DFT results

When the reaction Ru(PF3)* → Ru* + PF3* on Ru(0001) precovered with 5.9 CO per nm² (supercell area of 1.02 nm²) is calculated with r2SCAN+rVV10//rev-vdW-DF2 (remark: the same calculation in rev-vdW-DF2 missed its lab check on clean surfaces' barriers; a bond is so stretched that an adsorbate may be little more than its pieces; a ligand is bound by another atom than usual), the transition-state energy relative to the adsorbed reactant is 0.26 eV.
We ran RPBE//rev-vdW-DF2 on the reaction Al(C2H5)2F* → Al(C2H5)F* + C2H5* on Al/Ru-terminated RuAl(110) and found that its transition-state energy relative to the adsorbed reactant is 0.01 eV and its E_a,app (from the gas-phase reactant) is -0.63 eV.
We ran rev-vdW-DF2 on AlH(CH3)2* → AlH(CH3)* + CH3* on F-precovered, Al-terminated Al3Ti(110) (15.0 F/nm²) (supercell area of 1.4 nm²) (remark: this method missed its lab check on clean surfaces' barriers; the surface itself rearranges; an adsorbed state may be short-lived; the layer has a lower arrangement that the search missed; the barrier may be too high, as the path starts above the reactants' lowest state; the saddle has no imaginary mode on a rigid slab; the layer rearranges into a higher form than its reference, and a lower one may exist; may include a further rebuilding of the surface; the saddle is mainly another motion than the bond's breaking) and found that its transition-state energy relative to the adsorbed reactant is 1.58 eV.
When Rh(c-CCHCHCHCH)* → Rh* + c-CCHCHCHCH* on Rh(100) is calculated with r2SCAN+rVV10//rev-vdW-DF2 (remark: the same calculation in rev-vdW-DF2 missed its lab check; an adsorbate's ring lies on the surface, and has nearly left its metal; the saddle has no imaginary mode on a rigid slab), the transition-state energy relative to the adsorbed reactant is 0.66 eV.
When the NiSi(010) surface step NiCl2(ad) → NiCl(ad) + Cl(ad) (Ni/Si-terminated, cell edges b < a < c) is calculated with RPBE//rev-vdW-DF2 (remark: the saddle has no imaginary mode on a rigid slab; it probably has a faster way to split), the transition-state energy relative to the adsorbed reactant is 0.02 eV and the E_a,app (from the gas-phase reactant) is -2.66 eV.
We ran rev-vdW-DF2 on the reaction Ir(C2H4)2(acac)* → Ir(CH3C(O)CC(CH3)O)(C2H4)2* + H* on Ir(111) precovered with 2.5 acac per nm² (1.61 nm² cell, acac: acetylacetonate) (remark: this method missed its lab check on clean surfaces' barriers; the barrier may be far too high, as the path may not begin at the reactant's lowest pose) and found that its transition-state energy relative to the adsorbed reactant is 1.20 eV.
When CH2CHCH2* → CH2CCH2* + H* on Pt(111) is calculated with optB88-vdW//rev-vdW-DF2 (remark: the same calculation in rev-vdW-DF2 missed its lab check), the transition-state energy relative to the adsorbed reactant is 0.89 eV.
We ran RPBE//rev-vdW-DF2 on AlH2Cl* → AlH2* + Cl* on η2-CuAl(001) (Al/Cu-terminated, axis convention b < c < a) and found that its transition-state energy relative to the adsorbed reactant is 0.50 eV and its E_a,app (from the gas-phase reactant) is -1.13 eV.
We ran RPBE//rev-vdW-DF2 on the reaction Hf(cyclo[CCHCHCHCH])Cl3* → HfCl3* + cyclo[CCHCHCHCH]* on Si-terminated HfSi(210) (axes b < c < a) (remark: an adsorbate's ring lies on the surface, and has nearly left its metal; the saddle has no imaginary mode on a rigid slab) and found that its transition-state energy relative to the adsorbed reactant is 0.08 eV.
We ran r2SCAN+rVV10//rev-vdW-DF2 on the reaction Si2Cl6* → 2 SiCl3* on Si-terminated tetragonal MoSi2(112) precovered with 3.2 N(CH3)2 per nm² (supercell area of 1.24 nm²) (remark: the same calculation in rev-vdW-DF2 missed its lab check on clean surfaces' barriers; DFT didn't follow the whole path; further bonds break past the saddle) and found that its transition-state energy relative to the adsorbed reactant is 1.98 eV and its E_a,app (from the gas-phase reactant) is 1.37 eV.
When the decomposition of Si3H8* into SiH3SiH2SiH2* and H* over Si-terminated C54 TiSi2(111) with CH3CH(CH3)O preadsorbed at 4.4 × 10¹⁴ cm⁻² (supercell area of 1.36 nm²) is calculated with RPBE//rev-vdW-DF2 (remark: the surface itself rearranges; the layer rearranges into a lower form than its reference; an adsorbed state may be short-lived; it may split as it lands; the layer has a lower arrangement that the search missed; the saddle has no imaginary mode on a rigid slab; counts from the reactant's rearranged layer; the top may be too high, as its layer is in a higher form than the reactant's; the search may have missed a lower arrangement of the layer; the barrier may be too low, as DFT didn't follow the whole path; the reactant is unbound in this method, so this means little), the transition-state energy relative to the adsorbed reactant is 3.37 eV.
When the reaction Hf(NH3)Cl* → HfCl* + NH3* on Hf/N-terminated HfN(100) is calculated with r2SCAN+rVV10//rev-vdW-DF2 (remark: the same calculation in rev-vdW-DF2 missed its lab check; the saddle is mainly another motion than the bond's breaking), the transition-state energy relative to the adsorbed reactant is 0.73 eV.
We ran r2SCAN+rVV10//rev-vdW-DF2 on the reaction TaI5* → TaI4* + I* on Al-terminated Al3Ta(110) precovered with 5.0 C2H5 per nm² (1.4 nm² cell) (remark: the same calculation in rev-vdW-DF2 missed its lab check on clean surfaces' barriers; the layer rearranges into a higher form than its reference, and a lower one may exist) and found that its transition-state energy relative to the adsorbed reactant is 0.28 eV.
We ran r2SCAN+rVV10//rev-vdW-DF2 on the reaction CoCp(CO)2* → Co(cyclo[CCHCHCHCH])(CO)2* + H* on Co/Si-terminated CoSi(100) precovered with 2.6 N(CH3)2 per nm² (supercell area of 1.56 nm²) (remark: the same calculation in rev-vdW-DF2 missed its lab check on clean surfaces' barriers; the energy of spin polarization is rev-vdW-DF2's; an adsorbed state may be short-lived; the slab's lower magnetic state isn't used) and found that its transition-state energy relative to the adsorbed reactant is 0.09 eV.
We ran RPBE//rev-vdW-DF2 on the reaction Ni(CH3C(CH2)CH3)Cl* → NiCl* + CH3C(CH2)CH3* on Al-terminated NiAl(100) (remark: a bond is so stretched that an adsorbate may be little more than its pieces; the barrier may be too low, as DFT didn't follow the whole path) and found that its transition-state energy relative to the adsorbed reactant is 0.64 eV.
We ran rev-vdW-DF2 on the elementary step *CH3CHC → *CH2CHC + *H over Sc/Si-terminated ScSi(010) (lattice parameters ordered c < a < b) (remark: this method missed its lab check) and found that its transition-state energy relative to the adsorbed reactant is 0.87 eV.